Calculated properties

With r2SCAN, we obtain for Al2SiO4F2 (Pnma) (at 300 K) a lattice thermal conductivity along the a axis within a single 100 nm grain of 13 W/(m K), a grain-interior phonon thermal conductivity parallel to b at 100 nm grain size of 12 W/(m K) and a c-axis κph within one 100 nm crystallite of 14 W/(m K).

Calculations on BaTiSe3 (P63/mmc) with r2SCAN+rVV10 yield a percent change in lattice parameter a per 1% change in volume of 0.35 and a percent change in lattice parameter c per 1% change in volume of 0.31.

Calculations on wolframite-type GaNbO4 (at a temperature of 600 K) with r2SCAN yield a κL of 4.0 W/(m K), a lattice thermal conductivity without isotope scattering of 4.0 W/(m K), a lattice thermal conductivity of a polycrystal with 100 nm grains of 3.5 W/(m K), a thermal diffusivity α (lattice only) of 1.1 mm²/s, a constant-volume heat capacity of 3.59 MJ/(m³ K) and a specific-heat-weighted anharmonic phonon linewidth in percent of frequency of 5.2.

With r2SCAN, we obtain for Nb7B4C4 (Immm) an average vibrational frequency of the niobium atoms of 218 cm⁻¹, an average vibrational frequency of the boron atoms of 590 cm⁻¹ and an average vibrational frequency of the carbon atoms of 591 cm⁻¹.

Calculations on hexagonal PtSn with r2SCAN yield a wavenumber shift per unit pressure of the highest-lying mode of 2.8 cm-1/GPa, a mode gamma of the highest-energy phonon of 2.15, a minimum mode Grüneisen parameter for frequencies at or above 50 cm-1 of 2.1 and a K0 of 144 GPa.

Calculations on YCu7O12 (Im-3, no. 204) with r2SCAN yield an average vibrational frequency of the yttrium atoms of 144 cm⁻¹, an average vibrational frequency of the copper atoms of 270 cm⁻¹ and an average vibrational frequency of the oxygen atoms of 450 cm⁻¹.

Calculations on SrCa3Ge2 (Pmc2_1, no. 26) with r2SCAN yield an elastic constant C11 of 72.0 GPa, an elastic constant C12 of 30.2 GPa, an elastic constant C13 of 19.1 GPa, an elastic constant C22 of 65.9 GPa, an elastic constant C23 of 20.8 GPa and an elastic constant C33 of 60.4 GPa.

With r2SCAN + SOC, we obtain for p-type conduction in YAgCr2O8 (I-4, no. 82) (remark: The undoped crystal's own electrons and holes change the coefficient by 10 μV/K or more up to 10¹⁸ per cm³ at 900 K, and the second set's often at heavier doping and lower temperature too. Those values hang on the gap, and on giving electrons and holes the same relaxation time. r2SCAN usually makes a gap too narrow. HSE06 gives these bands a gap of 2.37 eV; The holes are so heavy that they may hop rather than move in bands, which the calculation assumes) a maximum S²σ/τ at 300 K of 10 ×10¹⁰ W/(m K² s), a maximum S²σ/τ at 600 K of 12 ×10¹⁰ W/(m K² s) and a maximum S²σ/τ at 900 K of 11 ×10¹⁰ W/(m K² s).

Calculations on GaAl7N8 (Cm, no. 8) with r2SCAN (remark: without LO-TO splitting) yield a highest phonon wavenumber at q = 0 (without LO–TO splitting) of 755 cm⁻¹.

With r2SCAN+rVV10, we obtain for KLiTiSe3 (C2/c, no. 15) a 1D u_rms(K) at 0 K of 0.069 angstrom, a 1D u_rms(Li) at 0 K of 0.106 angstrom, a 1D u_rms(Ti) at 0 K of 0.048 angstrom and a 1D u_rms(Se) at 0 K of 0.049 angstrom.

With r2SCAN + SOC, we obtain for electron carriers in LaInTeO6 (P-31c, no. 163) a thermopower S with 1e+18 carriers/cm³ at 300 K of -403 uV/K, a thermopower S with 1e+19 carriers/cm³ at 300 K of -212 uV/K and a thermopower S with 1e+20 carriers/cm³ at 300 K of -70 uV/K.

With HSE06 + SOC, we obtain for holes in SrSnSi3O9 (P-6c2) a thermopower S with 1e+18 carriers/cm³ at 900 K of 791 uV/K, a thermopower S with 1e+19 carriers/cm³ at 900 K of 593 uV/K, a thermopower S with 1e+20 carriers/cm³ at 900 K of 394 uV/K and a thermopower S with 1e+21 carriers/cm³ at 900 K of 195 uV/K.